First-principles data

Au1 Pt2 Y3 Zn3 (10-10) (P-62m) (film thickness 12.6 Å) was studied in r²SCAN, where its electron work function equals 3.4 eV. Within HSE, Pd1 Sc1 Si1 (001) (Pnma) (film thickness 14.9 Å) is found to have an electron work function of 3.4 eV.